Calculated properties

At the PBEsol+D3(BJ) level, neutral Ag on the Al site in AgAlSnTe₄ (No. 82) (35-atom cell, from the pure elements) (remark: doubtful: it includes the strain energy of another functional's geometry) shows a formation energy of 1.79 eV. According to r²SCAN+D4, Br substituting for S (site 3 of 3) in a sheet of N2S3Cl2 (1 in 15) (remark: doubtful) has an ionization energy of 6.06 eV. At the GGA-PBEsol level, a substitutional W impurity at the Mo site in Ba₂CoMoO₆ (No. 225) (1 in 4) shows a density of states within about 0.4 eV of the Fermi level of 0.336 states/eV per atom, a spin polarisation near the Fermi level of -85.64 %, a net spin moment of the cell of 12 μB and a largest spin moment on one atom of 2.601 μB. At the r²SCAN level, the Mn₄GeS₈ (001) surface (No. 216) (4.6 Å film) shows a work function of 5.43 eV. At the PET-OMat-S (machine-learned potential) level, a substitutional Pd impurity at the Ni site (next to 6 Al and 6 Ni) in Ni₅Al₃ (No. 65) (1 in 20) shows a substitution energy of -0.22 eV. According to HSE, the (100) surface of PtTe5 (P2/m) (15.3 Å film) (remark: doubtful: it includes the strain energy of another functional's geometry) has a surface energy of 0.25 J/m2. At the GGA-PBEsol level, a substitutional Cd impurity at the Ag site in YAgIn₅ (No. 123) (1 in 4) shows a density of states within about 0.4 eV of the Fermi level of 0.407 states/eV per atom. At the r²SCAN level, a substitutional Hg impurity at the Cu site in stannite Cu₂CdSiTe₄ (1 in 8) shows a lattice constant a of 6.218 Å, a lattice constant c of 11.95 Å, a mean distance from the doped site to its 4 nearest neighbours of 2.826 Å and a change in volume per atom of 3.082 %. According to GGA-PBEsol, the ZrRhAg₂ (100) surface (No. 139) (5.7 Å film) has a density of states within about 0.2 eV of the Fermi level of 0.685 states/eV per atom. According to r²SCAN, the (11-20) surface of RhPtCu2 (R3m) (6.6 Å film) has a mean distance to the nearest neighbour of 2.531 Å, a distance between the film's outermost nuclei of 5.225 Å and a shortest distance between two atoms of 2.465 Å. According to r²SCAN+D3(BJ)-ATM, the (100) surface of TiNb4 (C2/m) (13.4 Å film) has a surface energy of 2.78 J/m2. At the r²SCANh level, a substitutional Ca impurity at the Sc site in ScInGe₂O₇ (No. 5) (1 in 4) shows a calculated widest gap near the Fermi level of 3.737 eV, a calculated gap between filled and empty levels of 0.333 eV, a net spin moment of the cell of 1 μB and a largest spin moment on one atom of 0.223 μB. According to HSE, majindeite (Mg₂Mo₃O₈) (remark: doubtful: a label or description may not fit the structure that was computed) has a calculated widest gap near the Fermi level of 1.900 eV and a calculated gap between filled and empty levels of 1.900 eV. According to r²SCAN, a substitutional Pb impurity at the Y site (site 2 of 3) in Y₃Sc₂InN₆ (No. 8) (1 in 6) has a substitution energy of 6.27 eV. According to r²SCAN, a neutral Si vacancy (site 4 of 7) in GeSi7 (C2/m) (48-atom cell, Ge-rich) (remark: doubtful: it includes the strain energy of another functional's geometry) has a formation energy of 4.06 eV. According to GGA-PBEsol, W₃Mo₂Ge₂Si₈ (No. 12) has a density of states within about 0.4 eV of the Fermi level of 0.150 states/eV per atom.